Formula	Space group	System	Functional	Result
TaRu$_3$	P-6m2	-	r2SCAN	ħω_p 6.2 eV; Fermi-surface rms of the electron group velocity 0.48 ×10⁶ m/s; logarithmic moment ω$_{ln}$ of the Eliashberg function 9.7 meV; coupling-weighted RMS phonon energy 15 meV; λ⟨(ħω)²⟩ 260 meV²; phonon energy at which the cumulative electron-phonon coupling λ(ω) reaches half its total 12 meV
α-GeSe	Pnma	Ge 3d core level, reference: germanium, in space group 227	r2SCAN	BE relative to the VBM 29.80 eV; core-level binding energy shift 0.44 eV; initial-state core-level shift 0.07 eV; final-state screening contribution to the chemical shift 0.37 eV
NaMnSi$_2$O$_6$	C2/c	-	r²SCAN+U	Na-projected ⟨ω$_{ph}$⟩ 204 cm-1; Mn-projected ⟨ω$_{ph}$⟩ 285 cm-1; Si-projected ⟨ω$_{ph}$⟩ 586 cm-1; O-projected ⟨ω$_{ph}$⟩ 509 cm-1
rock-salt CaTe	-	electrons	r²SCAN + SOC	thermoelectric power (TEP) at 600 K with doping of 1e+18 per cubic centimetre -577 μV K⁻¹; thermoelectric power (TEP) at 600 K with doping of 1e+19 per cubic centimetre -380 μV K⁻¹; thermoelectric power (TEP) at 600 K with doping of 1e+20 per cubic centimetre -192 μV K⁻¹; thermoelectric power (TEP) at 600 K with doping of 1e+21 per cubic centimetre -59 μV K⁻¹